Relaxed structures from a DFT study of O on Sb's site at the Sb core of the 90° Shockley partial in AlSb (F-43m)

They can include metastable forms and reference structures, such as a clean host or a free molecule. Learned potentials proposed many of the starting structures, and made any amorphous part.

The defect in the dipole's cell (Al288OSb287, net moment 1 μB), relaxed in r2SCAN:
576
Lattice="21.3824 -21.4636 0.0156 23.9224 21.4636 -0.0279 0 0 17.4789" pbc="T T T"
Sb 24.632 -14.752 0.006
Al 27.118 -13.81 0.006
Sb 11.954 -11.217 0.007
Sb 19.558 -11.179 0.005
Sb 27.09 -11.148 0.009
Al 22.087 -10.281 0.007
Sb 22.133 -7.6 0.014
Sb 29.621 -7.608 0.022
Al 9.378 -6.684 0.01
Al 17.094 -6.702 0.003
Al 24.66 -6.695 0.014
Al 32.128 -6.742 0.047
Sb 9.284 -3.998 0.013
Sb 17.229 -4.02 0.004
Sb 24.798 -4.018 0.02
Al 4.174 -3.128 0.002
Al 19.799 -3.128 0.014
Al 27.329 -3.105 0.015
Sb 20.173 -0.464 0.014
Al 1.222 0.453 -0.002
Al 22.71 0.459 0.006
Sb 23.03 3.125 0.016
Sb 30.659 3.083 0.009
Sb 15.629 3.269 0.003
Al 33.295 3.782 0.007
Al 25.571 4.034 0.019
Al 18.128 4.09 0.012
Sb 33.337 6.532 -0.005
Sb 18.198 6.747 0.012
Sb 25.691 6.71 0.012
Al 20.705 7.62 0.008
Al 28.23 7.593 0.015
Sb 13.207 10.28 -0.012
Sb 20.725 10.286 0.004
Sb 28.269 10.276 0.001
Al 15.696 11.192 0.002
Al 23.231 11.187 -0.004
Al 30.808 11.154 0.006
Sb 30.778 13.846 -0.012
Sb 15.646 13.867 0.01
Sb 23.187 13.863 -0.018
Al 25.699 14.757 -0.019
Sb 32.201 -4.083 0.067
Sb 3.785 -0.457 0.071
Al 8.656 0.451 0.073
Al 34.69 -3.194 0.22
Al 15.112 0.677 0.31
Sb 35.143 -0.578 0.576
Al 12.729 0.67 1.434
Sb 37.753 -0.658 1.888
Sb 13.326 -3.902 2.026
Al 13.263 -6.615 2.116
Al 42.711 0.457 2.068
Sb 11.939 3.179 2.066
Al 7.061 4.086 2.142
Al 9.471 7.641 2.13
Sb 21.778 17.425 2.125
Al 24.27 18.331 2.134
Sb 23.882 21.001 2.122
Sb 18.46 -18.333 2.153
Al 20.977 -17.429 2.173
Sb 20.859 -14.754 2.182
Sb 28.361 -14.718 2.174
Al 15.741 -13.905 2.182
Al 23.373 -13.857 2.187
Sb 15.747 -11.198 2.181
Sb 23.338 -11.182 2.191
Sb 30.825 -11.173 2.179
Al 10.697 -10.263 2.196
Al 18.288 -10.287 2.193
Al 25.847 -10.275 2.197
Al 33.343 -10.35 2.195
Sb 33.335 -7.709 2.204
Sb 18.336 -7.595 2.204
Sb 25.879 -7.603 2.202
Sb 10.711 -7.542 2.191
Al 20.882 -6.704 2.201
Al 28.391 -6.716 2.203
Sb 5.495 -4.009 2.194
Sb 21.021 -4.022 2.213
Sb 28.49 -4.044 2.209
Al 38.227 -3.278 2.154
Al 30.999 -3.17 2.231
Al 8.021 -3.057 2.236
Al 15.971 -3.076 2.169
Al 23.57 -3.113 2.203
Sb 31.305 -0.499 2.209
Sb 23.913 -0.445 2.201
Al 5.092 0.461 2.237
Al 19.046 0.457 2.23
Al 26.474 0.466 2.161
Sb 4.604 3.117 2.174
Sb 19.295 3.13 2.202
Sb 26.832 3.129 2.201
Al 37.148 3.864 2.161
Al 21.813 4.029 2.206
Al 29.412 3.995 2.212
Al 14.385 4.164 2.163
Sb 37.125 6.59 2.161
Sb 21.928 6.703 2.196
Sb 29.506 6.681 2.196
Sb 14.446 6.806 2.191
Al 32.079 7.501 2.196
Al 16.957 7.638 2.188
Al 24.446 7.61 2.198
Sb 32.102 10.224 2.18
Sb 16.956 10.299 2.182
Sb 24.484 10.29 2.185
Al 19.462 11.173 2.181
Al 27.008 11.185 2.185
Sb 19.413 13.84 2.162
Sb 26.981 13.869 2.17
Al 21.906 14.751 2.157
Al 29.51 14.766 2.177
Al 35.825 -6.842 2.285
Sb 16.538 -0.447 2.27
Sb 34.517 2.984 2.303
Sb 35.781 -4.204 2.393
Sb 7.698 -0.38 2.408
Al 33.798 0.381 2.636
Sb 12.783 -0.409 3.97
Sb 41.47 -0.462 4.235
Al 38.872 0.439 4.156
Sb 14.512 -7.528 4.339
Al 12.16 -3.016 4.268
Al 1.222 0.457 4.313
Al 30.1 0.455 4.343
Sb 15.555 3.13 4.328
Sb 38.55 3.101 4.324
Al 41.091 4.017 4.313
Al 10.736 4.129 4.279
Sb 10.718 6.782 4.305
Sb 23.169 13.851 4.343
Al 25.68 14.746 4.346
Sb 25.554 17.422 4.322
Al 20.537 18.338 4.313
Sb 22.241 -18.337 4.358
Al 24.741 -17.431 4.371
Sb 17.061 -14.766 4.36
Sb 24.621 -14.762 4.373
Al 19.589 -13.865 4.368
Al 27.12 -13.861 4.373
Sb 11.963 -11.201 4.379
Sb 19.563 -11.184 4.373
Sb 27.072 -11.196 4.378
Al 22.089 -10.288 4.377
Al 29.576 -10.322 4.37
Al 14.488 -10.242 4.358
Sb 29.573 -7.671 4.385
Sb 22.132 -7.609 4.382
Al 32.093 -6.887 4.389
Al 17.077 -6.663 4.386
Al 24.652 -6.701 4.385
Al 9.455 -6.569 4.382
Sb 32.083 -4.256 4.39
Sb 39.474 -4.094 4.357
Sb 17.178 -3.971 4.402
Sb 24.782 -4.026 4.39
Sb 9.482 -3.829 4.386
Al 4.141 -3.139 4.361
Al 19.772 -3.107 4.396
Al 27.305 -3.125 4.392
Sb 3.762 -0.467 4.353
Sb 27.592 -0.454 4.389
Al 15.286 0.445 4.434
Al 22.726 0.457 4.425
Sb 23.046 3.126 4.391
Sb 30.665 3.089 4.421
Sb 8.242 3.256 4.356
Al 18.058 4.031 4.377
Al 25.588 4.031 4.39
Sb 33.327 6.618 4.432
Sb 18.16 6.708 4.377
Sb 25.709 6.713 4.38
Al 35.874 7.547 4.357
Al 20.675 7.59 4.375
Al 28.251 7.604 4.38
Al 13.213 7.653 4.377
Sb 13.205 10.297 4.384
Sb 20.705 10.262 4.362
Sb 28.295 10.295 4.367
Al 15.727 11.114 4.396
Al 23.211 11.174 4.364
Al 30.844 11.179 4.367
Sb 15.711 13.756 4.424
Sb 30.846 13.897 4.353
Al 18.179 14.702 4.363
Sb 20.158 -0.443 4.469
Al 33.293 3.914 4.488
Al 34.51 -3.308 4.577
Al 8.811 0.666 4.678
Sb 34.004 -0.7 5.143
Al 11.183 0.662 5.798
Sb 31.382 -0.666 6.391
Sb 37.915 -0.516 6.421
Al 42.772 0.461 6.419
Sb 11.912 3.174 6.447
Sb 18.455 -18.336 6.532
Al 20.975 -17.436 6.547
Al 15.796 -13.85 6.549
Sb 15.772 -11.159 6.54
Al 13.261 -6.612 6.545
Sb 5.464 -4.037 6.538
Sb 13.319 -3.897 6.54
Al 38.226 -3.196 6.528
Al 7.981 -3.08 6.549
Sb 4.594 3.129 6.545
Al 14.404 4.057 6.524
Sb 14.432 6.724 6.548
Sb 37.193 6.69 6.543
Al 9.477 7.631 6.506
Sb 24.476 10.281 6.548
Al 27.002 11.172 6.548
Sb 19.437 13.803 6.533
Sb 26.965 13.855 6.531
Al 21.919 14.747 6.531
Al 29.494 14.744 6.526
Sb 21.804 17.425 6.5
Al 24.293 18.336 6.51
Sb 23.952 21.013 6.482
Sb 20.857 -14.759 6.557
Sb 28.359 -14.714 6.574
Al 23.372 -13.865 6.562
Sb 23.332 -11.189 6.566
Sb 30.829 -11.175 6.554
Al 10.7 -10.261 6.568
Al 18.31 -10.272 6.557
Al 25.841 -10.287 6.563
Al 33.338 -10.32 6.586
Sb 33.332 -7.673 6.598
Sb 18.354 -7.589 6.557
Sb 25.866 -7.619 6.572
Sb 10.712 -7.542 6.565
Al 35.845 -6.859 6.623
Al 28.379 -6.753 6.573
Al 20.895 -6.7 6.568
Sb 28.453 -4.09 6.584
Sb 21.034 -4.023 6.57
Al 30.969 -3.296 6.57
Al 23.581 -3.114 6.582
Al 15.936 -3.043 6.611
Sb 23.961 -0.451 6.607
Al 4.885 0.455 6.579
Al 18.856 0.46 6.644
Al 26.5 0.475 6.615
Sb 19.27 3.122 6.567
Sb 26.832 3.139 6.587
Al 21.798 4.018 6.568
Al 29.401 4.015 6.588
Al 37.282 4.004 6.556
Al 7.064 4.091 6.567
Sb 21.919 6.697 6.561
Sb 29.501 6.698 6.579
Al 32.064 7.541 6.613
Al 16.938 7.599 6.572
Al 24.44 7.601 6.56
Sb 16.957 10.261 6.591
Sb 32.095 10.253 6.571
Al 19.465 11.14 6.551
Sb 35.82 -4.218 6.671
Sb 7.387 -0.453 6.651
Sb 34.746 3.075 6.688
Sb 16.239 -0.369 6.782
Al 35.492 0.5 6.977
Sb 11.146 -0.434 8.321
Al 39.175 0.456 8.539
Al 11.803 -3.043 8.627
Sb 41.673 -0.469 8.648
Al 10.746 4.118 8.642
Sb 22.244 -18.338 8.735
Al 24.742 -17.429 8.746
Sb 17.071 -14.751 8.739
Sb 24.633 -14.753 8.748
Al 19.598 -13.852 8.746
Al 27.12 -13.809 8.747
Sb 19.567 -11.169 8.749
Al 14.497 -10.276 8.733
Al 29.606 -10.268 8.739
Sb 14.543 -7.577 8.709
Al 9.376 -6.682 8.749
Al 17.1 -6.695 8.747
Sb 39.493 -4.136 8.678
Sb 17.236 -4.015 8.748
Al 4.173 -3.128 8.739
Sb 27.848 -0.454 8.736
Al 30.472 0.436 8.749
Al 1.22 0.453 8.743
Sb 8.301 3.133 8.723
Sb 38.584 3.084 8.734
Sb 15.63 3.269 8.744
Al 41.106 4.033 8.711
Sb 10.711 6.772 8.691
Al 35.873 7.545 8.739
Al 13.216 7.627 8.731
Al 20.703 7.621 8.747
Sb 13.209 10.281 8.747
Sb 20.723 10.288 8.743
Sb 28.266 10.276 8.74
Al 23.229 11.189 8.734
Al 30.802 11.163 8.744
Sb 23.186 13.865 8.72
Sb 30.774 13.853 8.724
Al 18.188 14.672 8.713
Al 25.698 14.759 8.719
Sb 25.579 17.437 8.702
Al 20.556 18.314 8.691
Sb 11.961 -11.2 8.756
Sb 27.094 -11.146 8.751
Al 22.094 -10.275 8.753
Sb 22.137 -7.594 8.759
Sb 29.631 -7.602 8.758
Al 24.664 -6.692 8.762
Al 32.142 -6.727 8.776
Sb 32.214 -4.056 8.791
Sb 9.28 -3.996 8.751
Sb 24.802 -4.012 8.77
Al 19.807 -3.122 8.763
Al 27.336 -3.106 8.772
Sb 3.782 -0.457 8.814
Sb 20.19 -0.459 8.767
Al 8.648 0.449 8.805
Al 22.735 0.458 8.777
Sb 23.032 3.127 8.759
Sb 30.721 3.096 8.753
Al 25.572 4.033 8.765
Al 18.126 4.093 8.754
Sb 33.349 6.565 8.796
Sb 18.196 6.749 8.757
Sb 25.689 6.71 8.753
Al 28.228 7.591 8.759
Al 15.713 11.154 8.779
Sb 15.684 13.816 8.825
Al 34.758 -3.294 8.906
Al 33.353 3.826 8.891
Al 15.108 0.676 9.051
Sb 35.311 -0.699 9.407
Al 12.726 0.67 10.164
Sb 37.948 -0.676 10.603
Sb 13.324 -3.899 10.765
Sb 11.938 3.178 10.806
Sb 18.486 -18.327 10.914
Al 20.998 -17.421 10.923
Sb 20.871 -14.747 10.929
Sb 28.368 -14.707 10.916
Al 15.745 -13.912 10.926
Al 23.384 -13.848 10.931
Sb 15.749 -11.202 10.924
Sb 23.35 -11.173 10.934
Sb 30.836 -11.147 10.924
Al 10.697 -10.254 10.942
Al 18.29 -10.286 10.936
Al 25.859 -10.264 10.94
Al 33.348 -10.306 10.943
Sb 18.341 -7.593 10.947
Sb 25.897 -7.593 10.945
Sb 10.711 -7.535 10.932
Al 20.888 -6.699 10.946
Al 28.41 -6.702 10.943
Al 13.263 -6.611 10.858
Sb 5.492 -4.004 10.934
Al 38.291 -3.311 10.883
Al 15.969 -3.075 10.91
Al 26.586 0.452 10.945
Al 42.771 0.469 10.879
Sb 4.607 3.123 10.915
Sb 19.294 3.13 10.941
Sb 26.844 3.125 10.939
Al 37.16 3.834 10.938
Al 21.81 4.033 10.944
Al 7.064 4.095 10.881
Al 14.384 4.162 10.903
Sb 37.13 6.569 10.91
Sb 21.925 6.708 10.935
Sb 29.508 6.673 10.935
Sb 14.448 6.804 10.935
Al 16.96 7.629 10.943
Al 24.442 7.614 10.936
Al 9.476 7.661 10.873
Sb 24.482 10.293 10.923
Sb 32.093 10.256 10.926
Al 19.47 11.166 10.929
Al 27.006 11.189 10.923
Sb 19.427 13.832 10.919
Sb 26.979 13.872 10.909
Al 21.919 14.744 10.908
Al 29.506 14.772 10.915
Sb 21.798 17.417 10.888
Al 24.286 18.33 10.888
Sb 23.923 21.002 10.897
Sb 33.34 -7.65 10.958
Sb 21.035 -4.016 10.959
Sb 28.513 -4.032 10.956
Al 31.022 -3.156 10.981
Al 8.018 -3.055 10.975
Al 23.589 -3.105 10.958
Sb 31.491 -0.516 11.031
Sb 16.534 -0.447 11.009
Sb 23.989 -0.443 10.957
Al 5.09 0.465 10.979
Al 19.04 0.458 10.971
Al 29.422 3.979 10.954
Al 32.064 7.545 10.952
Sb 16.966 10.287 10.958
Al 35.827 -6.783 11.055
Sb 7.696 -0.378 11.145
Sb 34.569 2.811 11.145
Sb 35.803 -4.114 11.176
Al 34.055 0.075 11.614
Sb 12.772 -0.406 12.704
Al 12.156 -3.015 13.007
Sb 41.453 -0.47 13.001
Al 38.836 0.399 12.967
Al 10.739 4.136 13.016
Sb 10.721 6.791 13.044
Sb 22.26 -18.327 13.109
Al 24.757 -17.415 13.115
Sb 17.059 -14.771 13.106
Sb 24.641 -14.741 13.116
Al 19.589 -13.864 13.112
Al 27.139 -13.827 13.115
Sb 11.962 -11.209 13.118
Sb 19.567 -11.183 13.114
Sb 27.11 -11.153 13.12
Al 22.095 -10.281 13.119
Al 14.484 -10.249 13.099
Al 29.615 -10.246 13.112
Sb 22.146 -7.601 13.124
Sb 29.647 -7.574 13.126
Sb 14.511 -7.533 13.078
Al 17.074 -6.666 13.126
Al 24.671 -6.688 13.129
Al 32.164 -6.703 13.137
Al 9.454 -6.565 13.122
Sb 39.478 -4.1 13.12
Sb 17.177 -3.974 13.14
Sb 24.821 -4.012 13.137
Sb 32.238 -4.023 13.15
Sb 9.48 -3.827 13.125
Al 4.146 -3.138 13.108
Al 19.771 -3.107 13.133
Sb 3.777 -0.464 13.108
Al 1.242 0.466 13.086
Al 22.73 0.457 13.148
Sb 15.556 3.128 13.066
Sb 23.044 3.126 13.124
Sb 38.577 3.069 13.076
Sb 8.245 3.261 13.094
Al 18.059 4.025 13.118
Al 25.586 4.032 13.123
Al 41.103 4.014 13.066
Sb 33.324 6.622 13.148
Sb 18.166 6.699 13.125
Sb 25.705 6.714 13.114
Al 35.868 7.535 13.096
Al 20.677 7.591 13.118
Al 28.245 7.605 13.113
Al 13.215 7.665 13.114
Sb 13.206 10.313 13.122
Sb 20.711 10.262 13.11
Sb 28.293 10.297 13.103
Al 15.718 11.152 13.148
Al 23.216 11.173 13.108
Al 30.834 11.199 13.109
Sb 23.176 13.85 13.094
Sb 30.841 13.911 13.094
Al 18.181 14.703 13.112
Al 25.686 14.746 13.091
Sb 25.561 17.422 13.076
Al 20.54 18.333 13.067
Al 27.354 -3.103 13.155
Al 34.587 -2.75 13.192
O 34.544 -0.855 13.156
Sb 20.16 -0.444 13.2
Sb 27.772 -0.446 13.17
Al 15.277 0.445 13.17
Sb 30.669 3.088 13.162
Al 33.276 3.919 13.215
Sb 15.694 13.807 13.192
Al 30.359 0.414 13.251
Al 8.81 0.67 13.412
Al 11.186 0.665 14.542
Al 34.743 0.004 14.863
Sb 37.551 -0.541 15.085
Al 38.173 -3.155 15.249
Al 42.74 0.455 15.183
Sb 11.914 3.177 15.184
Al 9.482 7.648 15.243
Sb 23.931 21.014 15.233
Sb 18.463 -18.337 15.28
Al 20.981 -17.429 15.291
Sb 20.862 -14.753 15.298
Sb 28.366 -14.704 15.313
Al 15.746 -13.904 15.286
Al 23.378 -13.852 15.301
Sb 15.75 -11.199 15.277
Sb 23.348 -11.174 15.304
Sb 30.835 -11.156 15.291
Al 10.697 -10.263 15.302
Al 18.29 -10.294 15.295
Al 25.859 -10.259 15.3
Al 33.339 -10.291 15.315
Sb 18.345 -7.606 15.295
Sb 25.906 -7.586 15.311
Sb 33.319 -7.638 15.33
Sb 10.71 -7.544 15.302
Al 20.888 -6.709 15.304
Al 28.424 -6.687 15.315
Al 35.773 -6.685 15.32
Al 13.259 -6.614 15.282
Sb 5.47 -4.036 15.284
Sb 21.031 -4.03 15.304
Sb 28.561 -4.017 15.332
Sb 35.691 -3.991 15.341
Sb 13.317 -3.899 15.276
Al 7.987 -3.082 15.292
Al 23.58 -3.117 15.312
Al 31.081 -3.108 15.345
Al 15.932 -3.046 15.347
Sb 23.955 -0.454 15.321
Sb 31.813 -0.522 15.344
Al 4.902 0.463 15.325
Al 26.494 0.469 15.314
Sb 34.633 2.792 15.273
Sb 4.604 3.136 15.288
Sb 19.272 3.117 15.306
Sb 26.82 3.137 15.316
Al 37.171 3.865 15.255
Al 21.799 4.017 15.304
Al 29.385 4.02 15.319
Al 7.072 4.1 15.308
Al 14.407 4.058 15.26
Sb 37.138 6.589 15.271
Sb 14.434 6.725 15.281
Sb 21.921 6.696 15.301
Sb 29.494 6.702 15.307
Al 16.939 7.603 15.308
Al 24.442 7.599 15.298
Al 32.056 7.55 15.326
Sb 16.958 10.267 15.323
Sb 24.48 10.279 15.29
Sb 32.091 10.259 15.299
Al 19.465 11.148 15.295
Al 27.005 11.171 15.288
Sb 19.433 13.811 15.285
Sb 26.97 13.853 15.274
Al 21.917 14.749 15.276
Al 29.496 14.746 15.273
Sb 21.797 17.427 15.256
Al 24.287 18.338 15.259
Sb 7.403 -0.452 15.395
Al 18.848 0.458 15.372
Sb 16.231 -0.371 15.516
Sb 11.153 -0.435 17.066
Al 38.918 0.394 17.227
Sb 41.499 -0.465 17.341
Sb 14.538 -7.586 17.444
Sb 39.431 -4.104 17.415
Al 11.807 -3.045 17.367
Al 30.349 0.42 17.404
Sb 38.529 3.057 17.44
Al 41.06 4.012 17.433
Al 10.749 4.119 17.38
Sb 10.713 6.773 17.424
Al 18.158 14.702 17.446
Sb 25.581 17.435 17.442
Al 20.503 18.331 17.418
Sb 22.247 -18.338 17.475
Al 24.744 -17.428 17.486
Sb 17.048 -14.768 17.473
Al 19.58 -13.862 17.48
Al 14.489 -10.288 17.466
Al 29.601 -10.271 17.479
Sb 27.753 -0.449 17.466
Sb 8.305 3.134 17.464
Al 35.856 7.524 17.455
Al 13.218 7.627 17.461
